* AlGa3In2N6 (#8): HSE06@PBE computed lowest direct band-gap energy E_dir 2.147 eV